DFT results

Formula & Symmetry & System & Theory & Remark & Result \\
\hline
monoclinic HfO2 & P21/c & Ba on Hf's site next to Zr on Hf's site & HSE06 & the host may rearrange around Ba_Hf–Zr_Hf(0) & metastable transition level above valence band (0/-1) 1.61 eV; metastable transition level below conduction band (0/-1) 4.07 eV \\
V0.75Ge0.25O2 & Pmma & random alloy & r²SCAN+U & - & formation energy -2.32 eV/atom \\
Y$_{2}$BiO$_{2}$(1 0 1) surface & I4/mmm, No. 139 & top layer a half layer of Bi, then O & r2SCAN & - & outer atoms move out from slab middle (Bi) -0.59 Å \\
4H-SiC & P6$_{3}$mc, No. 186 & defect pair of C-site B and Si-site Be & HSE06 & B_C–Be_Si can rearrange into a lower defect & metastable transition level above valence band (+1/0) 0.46 eV; metastable transition level below conduction band (+1/0) 2.68 eV; metastable transition level above valence band (0/-1) 0.35 eV; metastable transition level below conduction band (0/-1) 2.79 eV \\